formula, space group, theory, remark, ΔEf [eV per atom]
InGa3P2Sb2, #115, DFT-LDA, -, -0.2
sodium copper zirconium oxide (Na2Cu2ZrO4), #12, DFT (r2SCAN), -, -1.9
Au-Cu-Ag compound AuCu2Ag, #47, PET-MAD-S 1.6 (machine-learned potential), -, 0.0
rubidium telluride (Rb2Te), #129, PET-OMAD-S (machine-learned potential), -, -0.9
In2Sb2SeSTe4, Cm, r²SCAN+D3(BJ), -, -0.4
Pt3In, P63/mmc, r²SCAN+rVV10, -, -0.4
TaVB4, P6/mmm, DFT (PBEsol), -, -0.8
W2STeSe2, #8, vdW-DF2, -, -0.4
thallium indium palladium fluoride (TlInPd2F6), #225, DFT-LDA, doubtful: it includes the strain energy of another functional's geometry, -1.5
Nb3TiCN2, #44, DFT (r2SCAN), -, -1.1
platinum iridium silicide (PtIrSi), #216, DFT (r2SCAN), -, -0.7
potassium aluminum gallium telluride (K2AlGaTe4), #121, DFT (r2SCAN), -, -0.9
CrNi2, P63/mmc, DFT (PBEsol), -, 0.1
Ga3As2Sb, #156, DFT (PBEsol), -, -0.2
TaSiGe, #153, LAK, -, -0.2
WVGe2Si2, Cm, BEEF-vdW, doubtful: it includes the strain energy of another functional's geometry, -0.2
bismuth indium selenide (BiInSe2), #160, DFT-LDA, doubtful: it includes the strain energy of another functional's geometry, -0.3
Pt-Pd compound PtPd3, #187, MACE-MPA-0 (machine-learned potential), -, 0.0
HfPt2S2Se4, Cm, rVV10, -, -0.7
LaPtIn3, I4mm, DFT-LDA, doubtful: it includes the strain energy of another functional's geometry, -0.6
CoP2O6, P-31m, DFT-LDA, not the ground state; doubtful: it includes the strain energy of another functional's geometry, -2.0
tantalum titanium silicide (TaTiSi), #189, r²SCAN+rVV10, -, -0.7
scandium copper sulfide (ScCuS2), #113, DFT (PBEsol), -, -1.3
gallium aluminum antimonide (Ga4AlSb5), #44, DFT (r2SCAN), -, -0.2